Computed values

## orthorhombic ScIrGa in Pnma
r²SCAN results
reflectance (450 nm): 51 %
reflectance (550 nm): 50 %
reflectance (633 nm): 52 %
reflectance (650 nm): 53 %

## Ti2NiIr2CuAl2 in P-4m2
r²SCAN results
quadrupole coupling size (Ni): 0.392 MHz
highest NQR line (Ni): 0.219 MHz
field gradient Vzz (Cu): -0.17 ×10²¹ V/m²
field gradient's asymmetry (Cu): 0.19
quadrupole coupling size (Cu): 0.889 MHz
highest NQR line (Cu): 0.447 MHz